First-principles data

r2SCAN meta-GGA gives the potassium barium bismuth oxide KBa2BiO (P4/mmm) a theoretical band gap of 0.54 eV.